Simulation summary

Cs₂ZnCl₄ (cesium tetrachlorozincate) in I4/mmm / BEEF-vdW / bulk modulus 14 GPa